Simulation summary

compound & system & theory & remark & shortest adsorbate-to-substrate O–Mo bond distance [Å] & length of the longest C-H bond within the adsorbed species [Å] & intra-adsorbate C–C bond length [Å] & C–O bond length in the adsorbate [Å] \\
\hline
CH$_3$CH$_2$O adsorbed on Mo(110) with an Cl precoverage of 8.9 nm⁻² & supercell area of 1.12 nm² & rev-vdW-DF2 & the layer rearranges into a higher form than its reference, and a lower one may exist & 2.12 & 1.10 & 1.51 & 1.47 \\